[DFT-r2SCAN] In at the Σ27(115)[1-10] STGB in fcc Cu, substituting on the most compressed Cu site, one solute atom per 1.00 nm² (remark: this method missed its lab check): segregation energy relative to a substitutional site in bulk Cu (negative = favorable segregation) = 0.30 eV